Computed values

Calculations on LuNiAl2 in Cmcm, #63 (at the r2SCAN equilibrium geometry, lattice constants ordered a < c < b) with r2SCAN + spin-orbit coupling + Boltzmann transport with a constant relaxation time (remark: the same calculation in r2SCAN missed its lab check on Hall coefficients for a constant mean free path; a component's sign depends on the scattering that is assumed; so anisotropic that a polycrystal's value can lie far from the mean) yield a normal Hall coefficient at 295 K (low field along a, negative for n-type conduction) of -0.003 ×10⁻¹⁰ m³/C, a weak-field ordinary Hall coefficient at 295 K with the magnetic field along the b axis of 2.16 ×10⁻¹⁰ m³/C, a low-field ordinary Hall coefficient RH at 295 K for B ∥ c of 3.19 ×10⁻¹⁰ m³/C and an orientationally averaged weak-field ordinary Hall coefficient at 295 K of 1.78 ×10⁻¹⁰ m³/C.
With r2SCAN, we obtain for wurtzite-structure AlN with 16.7% of its cation sites occupied by La ((0001) film, -3% biaxial strain, one Al40La8N48 SQS) (remark: not checked against measurements) a stiffened longitudinal acoustic velocity along c of 9.04 km s⁻¹.
With r2SCAN, we obtain for an O atom (bonded to 2 In and 1 Ga; 2.91 Å from the defect) at an O vacancy holding one H (charge +1; as H on metal; the missing O was bonded to 2 In, 1 Ga and 1 Zn; nearest metals Ga at 1.9 Å, Zn at 2.5 Å, In at 2.7 Å, In at 3.1 Å and In at 3.6 Å) in amorphous InGaZnO_x (In/Ga/Zn molar ratio 3/2/1) (remark: such values missed their lab check; a learned potential made the glass) a ¹⁷O QCC (C_Q) of 5.13 MHz and an asymmetry ηQ of the quadrupole coupling tensor of 0.20.
With PBEsol ΔSCF on HSE06 geometries, we obtain for a Hf atom (bonded to 6 O at 2.04 to 2.29 Å; 2.2 Å from the defect's centre; 1.4 Å into the monoclinic HfO2 from the interface) at an O vacancy (charge +1; spin moment 1 μB; 1.5 Å into the monoclinic HfO2 from the interface) in a stack of layer of (001)-oriented m-HfO2 with an amorphous SiO2 underlayer (remark: atoms' shifts narrowly missed their lab check; one small model of the interface; the frozen core made Hf's shifts 21% too large in test molecules) an initial-state contribution to the Hf 4f core-level shift relative to the same atom without the defect of 0.55 eV and a contribution of final-state screening to the hafnium 4f XPS shift compared with the same atom without the defect of -0.41 eV.
Calculations on the reaction C3H8(g) → CH(CH3)2* + H* (dissociative adsorption; CH(CH3)2 goes to the Si atom and H to the C atom) at an atom of a step's edge and the lower terrace's nearest (bare Si and bare C) on otherwise H-terminated 4H-SiC(000-1) with bilayer steps (slab model with a 2.62 nm² lateral cell) with RPBE//r2SCAN+rVV10 (remark: not checked against measurements) yield an E_ads of the unreacted molecule (negative = bound) of 0.19 eV and an energy of the product relative to the separated reactants of -1.57 eV.
Calculations on an unsupported (100) nanosheet comprising 6 cationic layers of orthorhombic Pbcn-ZrO2 (lattice allowed to relax in the film plane, areas evaluated as cut, nothing adsorbed, axes of the 5.0 × 5.6 × 5.2 Å cell) with r2SCAN+rVV10 (remark: this method missed its lab check; the Pbcn crystal isn't quite a minimum; the film left that phase as it relaxed, and what it became depends on the search) yield a Δd_1,2/d_bulk (cation layers counted from the higher-vacuum-level face) of 1.4 %, a Δd_2,3/d_bulk (cation layers counted from the higher-vacuum-level face) of 8.0 %, a Δd_3,4/d_bulk (cation layers counted from the higher-vacuum-level face) of -5.7 %, a Δd_4,5/d_bulk (cation layers counted from the higher-vacuum-level face) of 8.4 % and a Δd_5,6/d_bulk (cation layers counted from the higher-vacuum-level face) of -8.3 %.
With LAK with a full core hole on r2SCAN geometries, we obtain for the O atom (of those within 4 Å) whose 1s level changes most at an O vacancy (charge +2) in am-InGaZnO4 (remark: such values missed their lab check; a learned potential made the glass; some sites include a lasting rearrangement of the glass) a 9-site average of the K-shell photoabsorption threshold Eth of O in a coordination environment of 2 In, 1 Ga and 1 Zn (0.25 Mb crossing, 1 eV smearing, calibrated to the experimental ZnO peak position) of 531.68 eV, a photon energy at which the O K-edge cross-section first reaches 0.25 Mb, averaged over the 6 sites bonded to 3 In and 1 Ga (1 eV broadening, calibrated to the measured ZnO peak) of 531.67 eV, a photon energy at which the O K-edge cross-section first reaches 0.25 Mb, averaged over the 4 sites bonded to 3 In and 1 Zn (1 eV broadening, calibrated to the measured ZnO peak) of 531.63 eV, a photon energy at which the O K-edge cross-section first reaches 0.25 Mb, averaged over the 6 sites bonded to 1 In and 2 Ga (1 eV broadening, calibrated to the measured ZnO peak) of 532.20 eV, a 6-site average of the K-shell photoabsorption threshold Eth of O in a coordination environment of 1 In, 1 Ga and 1 Zn (0.25 Mb crossing, 1 eV smearing, calibrated to the experimental ZnO peak position) of 531.54 eV and a 9-site average of the K-shell photoabsorption threshold Eth of O in a coordination environment of 1 In, 1 Ga and 2 Zn (0.25 Mb crossing, 1 eV smearing, calibrated to the experimental ZnO peak position) of 532.07 eV.
With r2SCAN+rVV10, we obtain for a shorted FeCAP made of (001)-oriented Pca21 Hf0.5Zr0.5O2 and Pt(110) electrodes (ordered alloy, 8 cation layers thick, Pt (fcc) strained to the film's in-plane lattice, single-domain state, abrupt interfaces, polarization zero at cubic fluorite, layer 1 on the negative bound-charge side) (remark: not checked against measurements; the electrode is strained by up to 5.7%; an electrode reconstructed) a N(EF) in cation plane 1 of 0.034 per eV per cation, a N(EF) in cation plane 2 of 0.0028 per eV per cation, a N(EF) in cation plane 3 of 0.00017 per eV per cation, a N(EF) in cation plane 4 of 1.4e-05 per eV per cation, a N(EF) in cation plane 5 of 2.1e-05 per eV per cation and a N(EF) in cation plane 6 of 0.00027 per eV per cation.
Calculations on a single Ni adatom on suspended graphene with a tetravacancy made by removing one C atom and its three neighbours, each of its 6 edge atoms terminated by one H (transition state for permeation through the layer) with r2SCAN+rVV10 yield a magnitude of z relative to the sheet midplane of 0.53 Å, a net Bader charge of Ni of 0.51 e, a μ_Ni (Hirshfeld) of 0.00 Bohr magnetons, a total magnetization of 0 Bohr magnetons, a minimum Ni–C distance of 1.88 Å and a sheet distortion energy (E_dist) of 0.87 eV.
Calculations on the gas-phase ion-pair formation e⁻ + AlH2(tBu) → AlH2⁻ + tBu⁺ + e⁻ with ωB97M-V//ωB97X-D3(BJ) (remark: not checked against measurements) yield a 0 K thermochemical threshold energy of 8.47 eV.
With HSE06 on r2SCAN geometries, we obtain for an In atom (neighbours O at 2.08, 2.09, 2.23 and 2.37 Å; H at 1.73 Å; nearest metal Zn at 2.87 Å; 1.73 Å from the defect) at an O vacancy holding two H (charge 0; as two H on metals; the missing O was bonded to 1 In and 3 Zn; nearest metals Zn at 1.8 Å, In at 2.1 Å, Zn at 2.1 Å, Zn at 2.6 Å and Zn at 3.5 Å) in amorphous InGaZnO_x (In/Ga/Zn molar ratio 1/1/2) (remark: such values missed their lab check, which had only other elements; a learned potential made the glass) a C_Q(¹¹⁵In) of -356 MHz and an asymmetry ηQ of the quadrupole coupling tensor of 0.72.
Calculations on (In, Nb):ZrO2, antipolar orthorhombic Pbca, In/(all cations) = 12.5%, Nb/(all cations) = 12.5% (zero external stress, random alloy modelled by one Zr24In4Nb4O64 SQS) with r2SCAN+rVV10 yield an effective coordination number (ECN) of O of 3.4 and a mean bond length around O of 2.134 Å.